Computed values

Within rSCAN, L12 Fe3Ga is found to have an energy of formation of -0.14 eV/atom.